HSE06-D3(BJ)//r²SCAN+rVV10 predicts that the etch step (*N)2ZrF2 + HCl(g) → (*N)ZrClF2 + *NH (HCl breaking the Zr-N back bond; once the site has reacted with 1 HF; Zr in place of the reacting Si atom; the site also has a dative bond to *NH; the site also has a dative bond to *NH2) on β-Si3N4(0001) with 6.0 NH2 and 6.0 NH per nm² (1.50 nm² cell) (remark: not checked against measurements; a proton is already shared or passed in the adsorbed state) has a reactant adsorption energy (negative if bound) of -1.22 eV.